Simulation summary

PET-OMat-S (machine-learned potential) predicts that monoclinic Ir2Co2NiAl5 (space group C2/m) has a shear modulus (Hill average) of 71.51 GPa, a Young's modulus (Hill average) of 190.2 GPa, a Poisson's ratio (Hill average) of 0.330, a longitudinal speed of sound in a polycrystal of 5.552 km/s, a transverse speed of sound in a polycrystal of 2.798 km/s and an elastic Debye temperature of 400.9 K.